Ba7Zr(BO3)6 [R-3], Nb on Zr's site, in the growth that favours it most
functional: r2SCAN with HSE06 band edges
remark: further charges may be stable
formation energy with Fermi level in mid gap: -0.33 eV

rhombohedral Na$_{4}$CdU$_{3}$N$_{8}$ [R$\bar{3}$m], Cd$_\text{Na}$ center, lattice site 3a (0 0 0), host decomposition products as atomic reservoirs
functional: r2SCAN with HSE06 band edges
remark: further charges may be stable
formation energy with Fermi level in mid gap: 0.79 eV

orthorhombic CsErZnSe$_{3}$ [Cmcm], Mn$_\text{Zn}$ center, growth conditions most conducive to defect formation
functional: r2SCAN+rVV10 with HSE06 band edges
formation energy with Fermi level in mid gap: 0.02 eV

monoclinic Ba$_{5}$SrO$_{6}$ [C2/m], La$_\text{Ba}$ center, 4g (0, 0.34, 0), in the defect's most favourable growth limit
functional: r2SCAN with HSE06 band edges
remark: further charges may be stable
formation energy with Fermi level in mid gap: -1.64 eV

orthorhombic BaCO$_{3}$ [Pmmn], S$_\text{O}$ center, lattice site 4e (0.25, 0.55, 0.63), growth environment where the defect forms most readily
functional: r2SCAN with HSE06 band edges
remark: further charges may be stable
formation energy with Fermi level in mid gap: 1.39 eV

xenotime-type ScPO$_{4}$, Hf$_\text{Sc}$ center, growth conditions most conducive to defect formation
functional: r2SCAN with HSE06 band edges
remark: further charges may be stable
formation energy with Fermi level in mid gap: -0.54 eV

rutile TiO$_{2}$ [P4$_{2}$/mnm], Pt$_\text{Ti}$ center, growth conditions most conducive to defect formation
functional: r2SCAN with HSE06 band edges
formation energy with Fermi level in mid gap: 0.42 eV

monoclinic ScAl$_{3}$N$_{4}$ [Cm], Sc$_\text{Al}$ center, 2a site (0.75, 0, 0.42), most favorable growth conditions for the defect
functional: r2SCAN with HSE06 band edges
formation energy with Fermi level in mid gap: 0.58 eV

rhombohedral CaY$_{2}$ZrO$_{6}$ [R3], Nb$_\text{Zr}$ center, growth conditions most conducive to defect formation
functional: r2SCAN with HSE06 band edges
formation energy with Fermi level in mid gap: -0.65 eV

orthorhombic Sr$_{2}$Bi$_{2}$O$_{7}$ [Imma], W$_\text{Bi}$ center, Wyckoff position 4d (0.25, 0.25, 0.75), chemical potentials set by the host's decomposition products
functional: r2SCAN with HSE06 band edges
remark: further charges may be stable
formation energy with Fermi level in mid gap: -0.45 eV

rhombohedral SrCaNF [R3m], F$_\text{N}$ center, growth conditions most conducive to defect formation
functional: r2SCAN with HSE06 band edges
formation energy with Fermi level in mid gap: 0.16 eV

Ba2TmNbO6 [Fm-3m], F on O's site, in the growth that favours it most
functional: r2SCAN with HSE06 band edges
remark: further charges may be stable
formation energy with Fermi level in mid gap: -0.98 eV

trigonal Y$_{2}$O$_{2}$S, N$_\text{O}$ center, growth conditions most conducive to defect formation
functional: r2SCAN with HSE06 band edges
formation energy with Fermi level in mid gap: 0.83 eV

SrGeO3 [P-1], As on Ge's site, site 2i at 0.24 0.2 0.86, in the growth that favours it most
functional: r2SCAN with HSE06 band edges
formation energy with Fermi level in mid gap: 0.20 eV

Sr2TiO3F2 [P4/nmm], Al on Ti's site, in the growth that favours it most
functional: r2SCAN with HSE06 band edges
remark: further charges may be stable
formation energy with Fermi level in mid gap: 0.26 eV

rhombohedral Bi$_{2}$ZnZrO$_{6}$ [R3], Al$_\text{Zn}$ center, growth conditions most conducive to defect formation
functional: r2SCAN with HSE06 band edges
formation energy with Fermi level in mid gap: 0.24 eV

rhombohedral La$_{6}$MoO$_{12}$ [R$\bar{3}$], Zr$_\text{La}$ center, growth conditions most conducive to defect formation
functional: r2SCAN with HSE06 band edges
remark: further charges may be stable
formation energy with Fermi level in mid gap: 0.00 eV

cubic MgCd$_{3}$O$_{4}$ [P$\bar{4}$3m], Cd$_\text{i}$ center, growth conditions most conducive to defect formation
functional: r2SCAN with HSE06 band edges
remark: further charges may be stable
formation energy with Fermi level in mid gap: -0.73 eV

monoclinic TaVO$_{5}$ [P2$_{1}$/c], W$_\text{Ta}$ center, lattice site 4e (0.06, 0.25, 0.36), growth environment where the defect forms most readily
functional: r2SCAN with HSE06 band edges
remark: further charges may be stable
formation energy with Fermi level in mid gap: -0.96 eV

Al4Sb3As [P-43m], Al vacancy, in the growth that favours it most
functional: r2SCAN+rVV10 with HSE06 band edges
formation energy with Fermi level in mid gap: 2.29 eV

Rb2WO4 [C2/m], F on O's site, site 4i at 0.41 0 0.65, in the growth that favours it most
functional: r2SCAN with HSE06 band edges
formation energy with Fermi level in mid gap: 0.69 eV

monoclinic HfO2 [P21/c], Ce on Hf's site, in the growth that favours it most
functional: r2SCAN with HSE06 band edges
remark: further charges may be stable
formation energy with Fermi level in mid gap: 0.94 eV

orthorhombic Cu$_{2}$SiS$_{3}$ [Cmc2$_{1}$], Mn$_\text{Cu}$ center, growth conditions most conducive to defect formation
functional: r2SCAN with HSE06 band edges
remark: further charges may be stable
formation energy with Fermi level in mid gap: 1.09 eV

langasite-type La$_{3}$Ga$_{5}$SnO$_{14}$, Mg$_\text{Ga}$ center, Wyckoff 3f, x = 0.76, y = 0, z = 0.5, most favourable chemical potentials for this defect
functional: r2SCAN with HSE06 band edges
remark: By its imaginary polar vibration the perfect crystal would distort at 0 K, and these numbers are for the undistorted form
formation energy with Fermi level in mid gap: 1.10 eV

inverse spinel MgGa$_{2}$O$_{4}$ [Imma], Mg$_\text{Ga}$ center, 4a site (0, 0, 0), most favorable growth conditions for the defect
functional: r2SCAN with HSE06 band edges
remark: further charges may be stable
formation energy with Fermi level in mid gap: 0.60 eV

trigonal GaGeO$_{3}$ [P$\bar{3}$1m], Cl$_\text{O}$ center, growth conditions most conducive to defect formation
functional: r2SCAN with HSE06 band edges
formation energy with Fermi level in mid gap: 0.92 eV

orthorhombic Hg$_{2}$GeO$_{4}$ [Fddd], La$_\text{Hg}$ center, host decomposition products as atomic reservoirs
functional: r2SCAN+rVV10 with HSE06 band edges
remark: further charges may be stable
formation energy with Fermi level in mid gap: 0.06 eV

Ba4RhSbO8 [Cmmm], interstitial H, in the growth that favours it most
functional: r2SCAN with HSE06 band edges
remark: further charges may be stable
formation energy with Fermi level in mid gap: 0.40 eV

rhombohedral Sr$_{7}$Hf(BO$_{3}$)$_{6}$ [R$\bar{3}$], V$_\text{Hf}$ center, growth conditions most conducive to defect formation
functional: r2SCAN with HSE06 band edges
remark: further charges may be stable
formation energy with Fermi level in mid gap: 0.56 eV

B-Ta$_{2}$O$_{5}$, Pd$_\text{Ta}$ center, growth conditions most conducive to defect formation
functional: r2SCAN with HSE06 band edges
formation energy with Fermi level in mid gap: 2.14 eV

orthorhombic Ba$_{2}$In$_{2}$O$_{5}$, In$_\text{i}$ center, growth conditions most conducive to defect formation
functional: r2SCAN with HSE06 band edges
remark: further charges may be stable
formation energy with Fermi level in mid gap: 0.53 eV

orthorhombic GaVO$_{4}$ [Cmcm], Mo$_\text{V}$ center, growth conditions most conducive to defect formation
functional: r2SCAN with HSE06 band edges
remark: further charges may be stable
formation energy with Fermi level in mid gap: 0.13 eV